V3As2Se3 (P-62m), Si substituting for As (Si_As), 1 in 6 by DFT-PBEsol (remark: not the ground state) => substitutional energy 0.5 eV
ordered W0.25Mo0.75S2 (Imm2), Fe substituting for Mo (Fe_Mo) (site 2 of 2), 1 in 6 by PBE+D3(BJ) => substitutional energy 2.8 eV
Al2O3 (R3m), Cl substituting for O (Cl_O) (site 2 of 3), 1 in 21 by DFT-PBEsol (remark: doubtful) => substitutional energy 6.5 eV
SnGe5Si2 (P3m1), As substituting for Sn, 1 in 4 by rev-vdW-DF2 => substitutional energy 0.1 eV
sillimanite (Al2SiO5) (Pnma), Cd substituting for Al (4-fold site), 1 in 8 by SevenNet-0 (machine-learned potential) => substitutional energy 7.4 eV
Li2S (Immm), P substituting for S (P_S), under +3.6% of biaxial strain in the (110) plane, 1 in 8 by DFT-PBE => substitutional energy 3.3 eV
Cu3InO2 (R-3m), Hg substituting for In (Hg_In), 1 in 4 by SevenNet-0 (machine-learned potential) => substitutional energy 0.8 eV
half-Heusler ZnNiSb, Au substituting for Ni (Au_Ni), 1 in 8 by DFT-PBEsol => substitutional energy 0.5 eV
Rh3MoZr2 (R-3m), Nb substituting for Zr (Nb_Zr), under -1.5% of biaxial strain in the (0001) plane ({111} on the underlying cubic axes), 1 in 8 by DFT-PBE => substitutional energy 0.9 eV
ordered W0.5Mo0.5S2 (P-3m1), vanadium substituting for Mo, 1 in 8 by PBE+D3(BJ) => substitutional energy 0.1 eV
NbMoCo4 (F-43m), Ta substituting for Nb, 1 in 4 by DFT-PBEsol => substitutional energy -0.2 eV
rock-salt PbTe, Ag substituting for Pb (Ag_Pb), 1 in 16 by DFT (LDA) (remark: doubtful: it includes the strain energy of another functional's geometry) => substitutional energy 1.2 eV